Calculated properties

Mg-Y-In compound MgY2In9 (space group #123), neutral Y_In center (site 1 of 4), periodic cell with 24 atoms by r2SCAN -> mean density of states in a window of roughly ±0.4 eV centred on EF 0.462 states/eV per atom
La-Cu-In compound LaCu10In (space group #47), neutral v_Cu center (site 1 of 5), periodic cell with 24 atoms by HSE06 -> mean density of states in a window of roughly ±0.4 eV centred on EF 0.324 states/eV per atom
TiPdTe4 (titanium palladium telluride) (space group #164), Ni_Pd center, 1 of 4 replaced by HSEsol -> mean density of states in a window of roughly ±0.4 eV centred on EF 0.450 states/eV per atom
Ru-Rh-Al compound Ru5Rh2Al7 (space group #10), Sn_Al center (site 3 of 4), 1 of 14 replaced by LDA -> mean density of states in a window of roughly ±0.4 eV centred on EF 0.582 states/eV per atom